First-principles data

r2SCAN+rVV10 run on Cs2GeCl6 (space group Fm-3m, cubic) finished: elastic stiffness constant C11 = 23.3 GPa, elastic stiffness constant C12 = 11.8 GPa, elastic stiffness constant C44 = 10.6 GPa
r2SCAN+U run on SnVF4 (space group C2/c, monoclinic) finished: elastic stiffness constant C44 = 18.6 GPa, elastic stiffness constant C55 = 22.2 GPa, elastic stiffness constant C66 = 26.9 GPa, elastic stiffness constant C15 = 2.0 GPa, elastic stiffness constant C25 = -1.4 GPa, elastic stiffness constant C35 = 3.5 GPa
DFT (r2SCAN) run on V2WGe6 (space group C222, orthorhombic) finished: elastic stiffness constant C11 = 285 GPa, elastic stiffness constant C12 = 60.9 GPa, elastic stiffness constant C13 = 75.1 GPa, elastic stiffness constant C22 = 298 GPa, elastic stiffness constant C23 = 73.1 GPa, elastic stiffness constant C33 = 362 GPa
r2SCAN+rVV10 run on La4AsSeS2 (space group P2/m, monoclinic) finished: elastic stiffness constant C44 = 65.6 GPa, elastic stiffness constant C55 = 65.8 GPa, elastic stiffness constant C66 = 46.0 GPa, elastic stiffness constant C15 = -27.8 GPa, elastic stiffness constant C25 = 27.2 GPa, elastic stiffness constant C35 = -0.1 GPa
DFT (r2SCAN) run on Hf3Se4 (space group C2/m, monoclinic) finished: elastic stiffness constant C44 = 39.6 GPa, elastic stiffness constant C55 = 35.6 GPa, elastic stiffness constant C66 = 65.9 GPa, elastic stiffness constant C15 = -20.1 GPa, elastic stiffness constant C25 = 4.6 GPa, elastic stiffness constant C35 = 10.1 GPa
r2SCAN+U run on Ge3MoF9 (space group Cc, monoclinic) finished: elastic stiffness constant C11 = 21.2 GPa, elastic stiffness constant C12 = 4.3 GPa, elastic stiffness constant C13 = 3.6 GPa, elastic stiffness constant C22 = 26.4 GPa, elastic stiffness constant C23 = 17.9 GPa, elastic stiffness constant C33 = 24.4 GPa
r2SCAN+rVV10 run on Ge2As2Se5 (space group P-3m1, trigonal) finished: elastic stiffness constant C11 = 108 GPa, elastic stiffness constant C12 = 38.3 GPa, elastic stiffness constant C13 = 23.8 GPa, elastic stiffness constant C33 = 51.0 GPa, elastic stiffness constant C44 = 25.7 GPa, elastic stiffness constant C14 = -7.9 GPa
DFT (r2SCAN) run on SrLaZn10 (space group Pmmm, orthorhombic) finished: elastic stiffness constant C11 = 154 GPa, elastic stiffness constant C12 = 43.2 GPa, elastic stiffness constant C13 = 43.8 GPa, elastic stiffness constant C22 = 107 GPa, elastic stiffness constant C23 = 54.4 GPa, elastic stiffness constant C33 = 110 GPa
DFT (r2SCAN) run on YAgZn11 (space group C2/m, monoclinic) finished: elastic stiffness constant C46 = 1.0 GPa
r2SCAN+rVV10 run on C10H11NO4S (space group P-1, triclinic) finished: elastic stiffness constant C24 = -2.5 GPa, elastic stiffness constant C25 = 2.9 GPa, elastic stiffness constant C26 = 2.3 GPa, elastic stiffness constant C34 = 1.2 GPa, elastic stiffness constant C35 = -0.9 GPa, elastic stiffness constant C36 = -1.4 GPa
DFT (r2SCAN) run on Ba3PdIn (space group C2/m) finished: elastic stiffness constant C11 = 29.1 GPa, elastic stiffness constant C12 = 15.0 GPa, elastic stiffness constant C13 = 10.6 GPa, elastic stiffness constant C22 = 25.7 GPa, elastic stiffness constant C23 = 16.6 GPa, elastic stiffness constant C33 = 33.3 GPa
DFT (r2SCAN) run on MoFe2B4 (space group Immm, orthorhombic) finished: elastic stiffness constant C11 = 555 GPa, elastic stiffness constant C12 = 150 GPa, elastic stiffness constant C13 = 117 GPa, elastic stiffness constant C22 = 466 GPa, elastic stiffness constant C23 = 147 GPa, elastic stiffness constant C33 = 502 GPa